DFT results

compound	space group	system	method	result
NaOs3O9	P-3m1	-	r2SCAN meta-GGA	volume 12.3 Å³ per atom
PdBe3	Pm-3n	-	r2SCAN meta-GGA	volume 10.1 Å³ per atom
Na2ZnSiSe4	I-42m	-	r2SCAN meta-GGA	crystal density 4.16 g/cm3; cohesive energy (E_coh) 3.24 eV/atom
SrCd3O4	Cmmm	-	G₀W₀@r²SCAN	G0W0-corrected r2SCAN minimum direct band gap 1.39 eV; lowest direct bandgap relative to the fundamental bandgap (one-shot GW from r2SCAN) 0.00 eV
YGeSbO6	P312	carriers: electrons	HSE06 with spin-orbit coupling where it matters	electron effective mass 0.42 mₑ
GaAlV2O8	Cm	-	r2SCAN meta-GGA	εs 26.6
CaBeGe	P-6m2	-	PBEsol with the coupling to phonons	electronic heat capacity coefficient γel 3.82 mJ/(mol K²)
SrLuReH6	F-43m	-	r2SCAN meta-GGA	magnetic moment per atom 0.00 μB per atom